Computed values

Q: What does r²SCAN give for neutral interstitial hydrogen (H_i) in AlGa4CuO8 [No. 216] (28-atom simulation cell)?
A: The maximum change in position of a host atom is 0.141 Å.

Task: estimate the vdW-DF2 result for a neutral B-on-S antisite (site 3 of 5) in Sr2B2S5 [P1] (36-atom cell).
Answer: computed width of the largest electronic gap close to E_F 0.664 eV and computed energy gap between occupied and unoccupied states 0.664 eV